Simulation summary

Q: What does HSE give for tetragonal Bi$_{2}$Zr$_{4}$Sb (space group I-42d)?
A: The density of states within about 0.4 eV of the Fermi level is 0.561 states/eV per atom.

Q: What does DFT-LDA give for CsRbLiCdF6 (space group F-43m)?
A: The density of states within about 0.4 eV of the Fermi level is 0.760 states/eV per atom.

Q: What does GGA-PBEsol give for As substituting for Si (9-fold site) in MgRh6Si4 (space group P-6m2) (1 in 12)?
A: The density of states within about 0.4 eV of the Fermi level is 0.375 states/eV per atom.

Task: estimate the GGA-PBEsol result for a neutral vacant tin site (Va$_\text{Sn}$) (site 2 of 3) in monoclinic Sn$_{5}$Pd$_{2}$Mg$_{4}$ (space group P2/m) (periodic cell with 33 atoms).
Answer: density of states within about 0.4 eV of the Fermi level 0.379 states/eV per atom

Q: What does SG4 give for Sn substituting for Ge (5-fold site) in LaCoGe3 (space group I4mm) (1 in 15)?
A: The density of states within about 0.4 eV of the Fermi level is 0.406 states/eV per atom.

Q: What does GGA-PBEsol give for a neutral vacant bismuth site (Va$_\text{Bi}$) in trigonal Bi$_{2}$TiZr$_{6}$ (space group P31m) (periodic cell with 27 atoms)?
A: The density of states within about 0.4 eV of the Fermi level is 0.946 states/eV per atom.

Q: What does GGA-PBEsol give for a neutral Y vacancy in Y2CS (space group R-3m) (28-atom cell)?
A: The density of states within about 0.4 eV of the Fermi level is 0.565 states/eV per atom.

Task: estimate the rVV10 result for Na substituting for Ti in ZrTiSe4 (space group P2/m) (25% Na).
Answer: density of states within about 0.4 eV of the Fermi level 0.446 states/eV per atom

Task: estimate the r²SCAN result for BaInBi4 (space group F-43m).
Answer: density of states within about 0.4 eV of the Fermi level 0.440 states/eV per atom

Q: What does optB88-vdW give for a neutral Ga interstitial in In3Ga3AsSb5 (space group Cm) (36-atom cell)?
A: The density of states within about 0.4 eV of the Fermi level is 0.135 states/eV per atom.

Task: estimate the GGA-PBEsol result for monoclinic Ge$_{10}$SiC (space group Cm).
Answer: density of states within about 0.4 eV of the Fermi level 0.115 states/eV per atom

Q: What does r²SCAN give for La4Te3S (space group R-3m)?
A: The density of states within about 0.4 eV of the Fermi level is 0.616 states/eV per atom.

Q: What does GGA-PBEsol give for YFeGe2 (space group R-3m) (remark: not the ground state)?
A: The density of states within about 0.4 eV of the Fermi level is 0.744 states/eV per atom, the spin polarisation near the Fermi level is -11.65 % and the largest spin moment on one atom is 0.553 μB.

Q: What does HSE give for a calcium substitutional on strontium (Ca$_\text{Sr}$) (4-fold site) in tetragonal Mg$_{2}$Sr$_{3}$ (space group P4/mbm) (sublattice concentration 1/18)?
A: The density of states within about 0.4 eV of the Fermi level is 0.832 states/eV per atom.

Task: estimate the rev-vdW-DF2 result for monoclinic Sn$_{2}$AlHf$_{5}$ (space group C2/c).
Answer: density of states within about 0.4 eV of the Fermi level 0.814 states/eV per atom

Task: estimate the MS-B86bl result for a gallium substitutional on palladium (Ga$_\text{Pd}$) in CsCl-type AlPd (12.5% Ga-doped).
Answer: density of states within about 0.4 eV of the Fermi level 0.265 states/eV per atom